Calculated properties

At the r²SCAN+rVV10 level, a surface C atom (bonded to 3 H, and to F of the adsorbate; 2.6 Å above the adsorbate-free surface's top heavy atom) beside reacted F2 (split into CH3F (with CH3 from the slab, with no bond to the surface) and F (on Si)) on Si(111), with one CH3 on each top Si atom (coverage 0.87 per nm²) (remark: other products may be lower) shows a d(C–H) of 1.09 Å and a length of the C-F bond to the adsorbed species of 1.39 Å.
According to PBEsol on rescaled r²SCAN geometries, cleavage through a sheet of Ir on Co sites in the (111) plane of CoSi2 (Fm-3m, no. 225) (fluorite-type structure, 2.05 Ir per nm² (1 per 4 primitive surface cells), charge-neutral cell, cleaved between atomic planes 1.53 Å apart, Si-terminated on both sides) (remark: not checked against measurements) has a W_sep(with Ir) − W_sep(pure) per Ir atom for rigid cleavage of -0.45 eV, a peak cohesive stress in unrelaxed cleavage, approximated by the stress at r2SCAN's peak-stress opening of 27.7 GPa and a relative shift of the maximum traction from the pure-crystal value, estimated at the opening of maximum traction in r2SCAN of -5.1 %.
At the r²SCAN level, an additional Cl atom in a-TiSi (in one cell, at the highest saddle of the easiest endless path, with nearby atoms Ti 2.27, Ti 2.32, Ti 2.34, Ti 2.51, Si 2.60 Å away, without zero-point energy) (remark: not checked against measurements; for H in metallic glasses such barriers are mostly above the measured ones; a learned potential made the glass) shows a permeation activation energy E_P per atom with respect to Cl2 gas of 2.48 eV.
According to r²SCAN+rVV10, a Cl atom (bonded to Ti; Cl-Ti 2.24 Å) of intact adsorbed TiCl4 on bare, unpassivated amorphous Al2O3 (adsorbed at a surface density of 0.90 × 10¹⁴ per cm²) (remark: one small patch, and a learned potential made the glass; at best metastable, as a reacted form is lower) has a height h above the top non-H atom of the adsorbate-free slab of 1.6 Å.
According to HSE06, a B antisite on the N site adjacent to Be substituting for B in h-BN (at the measured lattice, charge 0, spin 1/2, about Cs symmetry, nucleus: Be with 3 N at 1.59 to 1.92 Å, part of the defect, 2.15 Å from the atom with the most spin) has a smallest in absolute value of the three ⁹Be principal hyperfine couplings of -4.75 MHz, a ⁹Be hyperfine eigenvalue with the intermediate magnitude of -4.97 MHz and a largest-magnitude principal ⁹Be hyperfine value of -9.75 MHz.
At the G0W0@ωB97X-D3(BJ)//ωB97X-D3(BJ) level, gaseous GeOI (name: iodooxogermanium) (remark: not checked against measurements) shows a BE of occupied level 7 (levels counted from the highest, degeneracies grouped) of 12.0 eV, a BE of occupied level 8 (levels counted from the highest, degeneracies grouped) of 13.0 eV, a BE of occupied level 9 (levels counted from the highest, degeneracies grouped) of 15.7 eV, a BE of occupied level 10 (levels counted from the highest, degeneracies grouped) of 16.4 eV, a BE of occupied level 11 (levels counted from the highest, degeneracies grouped) of 21.9 eV and a BE of occupied level 12 (levels counted from the highest, degeneracies grouped) of 27.8 eV.
According to rev-vdW-DF2, the reaction Cu(C2H5)* → Cu* + C2H5* on Al/Cu-terminated η2-CuAl(001) (axes b < c < a) (remark: this method missed its lab check) has a reaction barrier measured from the adsorbed reactant of 0.61 eV.
At the PBEsol with a finer k-mesh on r²SCAN+rVV10 geometries level, a short-circuited W(110)/HfO2(001)/W(110) capacitor with a polar Pca2_1 film (8 cation planes thick, bcc W strained to fit the film, abrupt single-domain model, polarization counted from cubic fluorite, with 1 O removed for each outermost cation at its top interface, at the top electrode) (remark: the same calculation in r2SCAN+rVV10 missed its lab check; includes any change in the interface's bonding) shows a change in electron barrier height on polarisation reversal (pointing away from the electrode minus towards it) of 0.88 eV.